DFT results

When Ir at the Ti position (Ir_Ti) in rutile titania in P42/mnm (charge 0, spin 1/2, about C2h symmetry, nucleus: Ir with 6 O at 1.96 to 2.02 Å, part of the defect and with the most spin) is calculated with PBEsol on HSE06 geometries (remark: transition-metal guests' couplings missed their lab check; the orbital term is left out, and may be large; the isotropic part lacks core polarization), the anisotropic ¹⁹³Ir hyperfine constant b (A∥ = a + 2b) is -17.9 MHz.
When Ir at the Si position (Ir_Si) in beta-trisilicon tetranitride in P63/m (charge 0, spin 1/2, about Cs symmetry, nucleus: Ir with 5 N at 1.86 to 2.49 Å, part of the defect and with the most spin) is calculated with DD-PBE0 on HSE06 geometries (remark: transition-metal guests' couplings missed their lab check; the orbital term is left out, and may be large; the isotropic part lacks core polarization), the anisotropic ¹⁹³Ir hyperfine constant b (A∥ = a + 2b) is 21.1 MHz.